First-principles data

formula & symmetry & functional & remark & enthalpy of mixing ΔH_mix from the P6222 end members MoSn2 and WSn2 [meV/atom] \\
\hline
Mo2WSn6 & C222 & r²SCAN+rVV10 & doubtful: it includes the strain energy of another functional's geometry & -2.610 \\